First-principles data

Crystal & Space group & Case & Functional & Remark & Result & observed \\
\hline
HfZr2Se5Te & Cm & sheet, 1 layer & DFT-PBE & doubtful: the average over energy may be far from the value at the Fermi level itself, and can even change the other way & electronic DOS in a window of about ±0.2 eV centered on the Fermi energy 0.120 states/eV per atom & - \\
FeAl (iron monoaluminide) & Pm-3m, no. 221 & (1 1 0) surface plane, 8.3 Å thick film & DFT (r2SCAN) & - & electronic DOS in a window of about ±0.2 eV centered on the Fermi energy 0.625 states/eV per atom; spin polarization P close to the Fermi level -36.19 %; highest spin moment of any atom 2.554 μB & - \\
C54 TiSi2 & Fddd & (001) surface, 4.2 Å film & DFT-PBEsol & - & electronic DOS in a window of about ±0.2 eV centered on the Fermi energy 0.799 states/eV per atom & - \\
B20 MnSi & P213 & - & DFT-PBE & - & electronic DOS in a window of about ±0.2 eV centered on the Fermi energy 0.611 states/eV per atom; spin polarization P close to the Fermi level -53.76 %; highest spin moment of any atom 1.037 μB & ordered moment 0.4 μB (B20, for Mn, approximate, low-temperature helical phase) \\
Si2CGe (11-20) surface & P3m1, no. 156 & 5.2 Å thick film & DFT-PBE & - & electronic DOS in a window of about ±0.2 eV centered on the Fermi energy 0.492 states/eV per atom & - \\
body-centered cubic gold (1 1 1) surface & - & 3.7 Å thick film & DFT-PBEsol & - & electronic DOS in a window of about ±0.2 eV centered on the Fermi energy 0.390 states/eV per atom & - \\
Mg5Au (10-10) surface & R32, no. 155 & 4.6 Å thick film & DFT-PBE & - & electronic DOS in a window of about ±0.2 eV centered on the Fermi energy 0.542 states/eV per atom & - \\
MgLu (11-20) surface & P-6m2, no. 187 & 6.5 Å thick film & DFT-PBEsol & - & electronic DOS in a window of about ±0.2 eV centered on the Fermi energy 1.642 states/eV per atom & - \\
Ga (gallium) & Cmce, no. 64 & (0 0 1) surface plane, 9.0 Å thick film & rSCAN & - & electronic DOS in a window of about ±0.2 eV centered on the Fermi energy 0.237 states/eV per atom & - \\
VMoC (1 0 0) surface & I-4m2, no. 119 & 4.2 Å thick film & DFT-PBEsol & - & electronic DOS in a window of about ±0.2 eV centered on the Fermi energy 0.989 states/eV per atom & - \\
InSn & P4/mmm & (110) surface, 9.4 Å film & DFT-PBE & - & electronic DOS in a window of about ±0.2 eV centered on the Fermi energy 0.596 states/eV per atom & - \\
hcp iron (11-20) surface & P6_3/mmc, no. 194 & 6.1 Å thick film & PW91 & doubtful & electronic DOS in a window of about ±0.2 eV centered on the Fermi energy 2.154 states/eV per atom & - \\
Au2AgSn (0 0 1) surface & Cmcm, no. 63 & 9.8 Å thick film & optB88-vdW & doubtful & electronic DOS in a window of about ±0.2 eV centered on the Fermi energy 0.343 states/eV per atom & - \\
ThCu2 & P6/mmm, no. 191 & - & DFT-PBEsol & - & electronic DOS in a window of about ±0.2 eV centered on the Fermi energy 0.695 states/eV per atom; ⟨vF⟩ 4.157 10⁵ m/s & - \\
rutile-type palladium(II) fluoride (0 0 1) surface & P4_2/mnm, no. 136 & 6.9 Å thick film & DFT-PBEsol & - & electronic DOS in a window of about ±0.2 eV centered on the Fermi energy 0.890 states/eV per atom & - \\
Au2In3Sn (11-20) surface & R3m, no. 160 & 9.3 Å thick film & DFT-PBE & doubtful & electronic DOS in a window of about ±0.2 eV centered on the Fermi energy 0.475 states/eV per atom & - \\
InGaNAs & P3m1, no. 156 & - & revPBE & - & electronic DOS in a window of about ±0.2 eV centered on the Fermi energy 0.286 states/eV per atom & - \\
ZrN & - & (10-10) film, about 8 Å thick, with V for the outermost Zr & DFT-PBEsol & - & electronic DOS in a window of about ±0.2 eV centered on the Fermi energy 0.612 states/eV per atom; spin polarization P close to the Fermi level 39.97 %; highest spin moment of any atom 1.009 μB & - \\
B2 HfRu & Pm-3m & (110) surface, 9.1 Å film & revPBE & - & electronic DOS in a window of about ±0.2 eV centered on the Fermi energy 0.601 states/eV per atom & - \\
Hf3TiC2N2 (1 1 0) surface & P4mm, no. 99 & 9.1 Å thick film & DFT-PBE & - & electronic DOS in a window of about ±0.2 eV centered on the Fermi energy 0.202 states/eV per atom & - \\
Ta2PdSe6 & C2/m & sheet, 2 layers & DFT (LDA) & - & electronic DOS in a window of about ±0.2 eV centered on the Fermi energy 0.144 states/eV per atom & - \\
beta-zirconium monosilicide & Cmcm, no. 63 & - & DFT (LDA) & - & electronic DOS in a window of about ±0.2 eV centered on the Fermi energy 0.275 states/eV per atom & - \\
FeCoNi & P3m1 & (11-20) surface, 3.8 Å film & PW91 & - & electronic DOS in a window of about ±0.2 eV centered on the Fermi energy 1.312 states/eV per atom; spin polarization P close to the Fermi level -75.05 %; highest spin moment of any atom 3.026 μB & - \\
BiPd & P63/mmc & (10-10) surface, 7.4 Å film & DFT-PBEsol & - & electronic DOS in a window of about ±0.2 eV centered on the Fermi energy 0.791 states/eV per atom & - \\
Fe2PtNi3 (1 1 0) surface & P4/mmm, no. 123 & 7.3 Å thick film & DFT-PBEsol & - & electronic DOS in a window of about ±0.2 eV centered on the Fermi energy 1.115 states/eV per atom; spin polarization P close to the Fermi level -64.99 %; highest spin moment of any atom 2.949 μB & - \\
HfTiSi2 (0 1 0) surface & Pmc2_1, no. 26 & 10.2 Å thick film & RPBE & - & electronic DOS in a window of about ±0.2 eV centered on the Fermi energy 0.681 states/eV per atom & - \\
Au4Ag & Immm & (001) surface, 7.4 Å film & PBE+D3(BJ) & - & electronic DOS in a window of about ±0.2 eV centered on the Fermi energy 0.291 states/eV per atom & - \\
TaP4 (1 0 1) surface & P4/mmm, no. 123 & 10.8 Å thick film & AM05 & - & electronic DOS in a window of about ±0.2 eV centered on the Fermi energy 0.441 states/eV per atom & - \\
Cu3Al2 & - & (001) surface slab, t_film ≈ 10 Å, surface ∥ parent {103}_tet, Co replacing the outermost Al & DFT (LDA) & doubtful & electronic DOS in a window of about ±0.2 eV centered on the Fermi energy 0.831 states/eV per atom & - \\
In (indium) & - & (100) surface slab, thickness ≈ 8 Å, Sn substituted for the outermost In & DFT-PBE & doubtful & electronic DOS in a window of about ±0.2 eV centered on the Fermi energy 0.468 states/eV per atom & - \\
ZrMoN2 & P-6m2, no. 187 & - & DFT-PBEsol & - & electronic DOS in a window of about ±0.2 eV centered on the Fermi energy 0.261 states/eV per atom; Voigt–Reuss–Hill shear modulus 178.6 GPa; VRH-averaged elastic modulus E 445.6 GPa; elastic constant C11 512.5 GPa; elastic constant C12 170.0 GPa; elastic constant C13 169.7 GPa & - \\
Pd (palladium) & Fm-3m, no. 225 & (1 1 1) surface plane, 6.7 Å thick film & PW91 & - & electronic DOS in a window of about ±0.2 eV centered on the Fermi energy 2.258 states/eV per atom & - \\